First-principles data

We ran HSE06 hybrid DFT on Y2NiAg in Amm2 (on the lattice of Y2PtAg) and found that its near-Fermi-level density of states (DOS, window half-width ≈ 0.2 eV) is 0.563 states/eV per atom and its average Fermi velocity is 4.844 10⁵ m/s.

We ran HSE06 hybrid DFT on Al3As5BGa in R3m, #160 (+0.75% isotropic strain within the (0001) plane) and found that its theoretical smallest valence-to-conduction band gap at the same k-point is 0.908 eV, its strain-induced change in total energy is 1.274 meV per atom and its average in-plane stress (tensile positive) is 1.275 GPa.